Task: estimate the r2SCAN result for intermetallic CoGa in R-3m, no. 166.
Answer: bulk modulus B 202 GPa

Task: estimate the LDA result for mercury nitride (HgN2) in C2/m, no. 12.
Answer: conduction-band effective mass 0.14 mₑ